Computed values

## Al(C2H5)3 adsorbed on Al/Ir-terminated IrAl(110) precovered with 9.8 F per nm², 1.02 nm² cell
rev-vdW-DF2 results
remark: the surface itself rearranges; an adsorbed state may be short-lived; it may split as it lands; the layer has a lower arrangement that the search missed; the search may have missed a lower arrangement of the layer; may include a further rebuilding of the surface
nearest surface Ir distance from adsorbate Al: 2.58 Å
nearest-neighbor distance from adsorbate Al to surface Al: 2.74 Å
nearest surface Ir distance from adsorbate C: 2.27 Å
r_max(Al–C), adsorbate-internal bonds: 2.38 Å
r_max(C–C), adsorbate-internal bonds: 1.54 Å